According to LDA, orthorhombic Ta₂NbMo₉ (Immm) has a near-Fermi-level density of states (DOS, window half-width ≈ 0.4 eV) of 0.520 states/eV per atom.
According to HSE06, neutral antisite platinum on the bismuth sublattice (Pt_Bi) in cubic PtBiSb (P2₁3) (24-atom simulation cell) has a near-Fermi-level density of states (DOS, window half-width ≈ 0.4 eV) of 0.252 states/eV per atom.
According to HSE06, tetragonal Y₂Ni₄SnGe₃ (P4̄m2) has a near-Fermi-level density of states (DOS, window half-width ≈ 0.4 eV) of 0.391 states/eV per atom.
At the r²SCAN level, CoSi (C2/m) shows a near-Fermi-level density of states (DOS, window half-width ≈ 0.4 eV) of 0.510 states/eV per atom.
According to r2SCAN+D3(BJ)-ATM+SOC, a sulfur atom occupying a selenium lattice site (S_Se) (next to 2 Ga and 2 In) in rhombohedral In₃Ga₃Se₈ (R3̄m) (1-in-16 replacement) has a near-Fermi-level density of states (DOS, window half-width ≈ 0.4 eV) of 0.264 states/eV per atom.
According to r²SCAN, HfVCo2Si2 (Pmn21) has a near-Fermi-level density of states (DOS, window half-width ≈ 0.4 eV) of 0.723 states/eV per atom and a mixing energy relative to HfCoSi and VCoSi in the Pnma structure of 33.29 meV per atom.
At the HSE06 level, a magnesium atom occupying a silver lattice site (Mg_Ag) in tetragonal HfPd₆Ag (P4/mmm) (1-in-4 replacement) shows a near-Fermi-level density of states (DOS, window half-width ≈ 0.4 eV) of 0.498 states/eV per atom.
At the HSE06 level, a rhenium atom occupying a platinum lattice site (Re_Pt) (next to 3 Pt and 3 Te) in mitrofanovite Pt₃Te₄ (1-in-12 replacement) shows a near-Fermi-level density of states (DOS, window half-width ≈ 0.4 eV) of 0.270 states/eV per atom.
At the PBEsol level, a neutral Ir-on-Ta antisite in TaNb2Ir (P42/mmc) (32-atom cell) shows a near-Fermi-level density of states (DOS, window half-width ≈ 0.4 eV) of 0.746 states/eV per atom.
At the LDA level, a neutral carbon interstitial defect (Cᵢ) in tetragonal CoNi₂Sb (P4/mmm) (32-atom simulation cell) shows a near-Fermi-level density of states (DOS, window half-width ≈ 0.4 eV) of 0.821 states/eV per atom.
At the r2SCAN+rVV10 level, orthorhombic Ti₂WMoTe₈ (Pmm2) shows a near-Fermi-level density of states (DOS, window half-width ≈ 0.4 eV) of 0.627 states/eV per atom.
According to LDA, TiVCSi (Pmm2) has a near-Fermi-level density of states (DOS, window half-width ≈ 0.4 eV) of 0.664 states/eV per atom.
According to HSE06, a neutral Ga vacancy (site 3 of 3) in Y2IrPd3Ga4 (P-4m2) (30-atom cell) has a near-Fermi-level density of states (DOS, window half-width ≈ 0.4 eV) of 0.428 states/eV per atom.
At the PBEsol level, orthorhombic La₅Pt₂Sn (Fmmm) shows a near-Fermi-level density of states (DOS, window half-width ≈ 0.4 eV) of 1.090 states/eV per atom.
At the LDA level, cubic MgNi₂ (Fd3̄m) shows a near-Fermi-level density of states (DOS, window half-width ≈ 0.4 eV) of 0.862 states/eV per atom.
According to r2SCAN+rVV10+SOC, cubic MgLaCuGa (F4̄3m) has a near-Fermi-level density of states (DOS, window half-width ≈ 0.4 eV) of 0.403 states/eV per atom.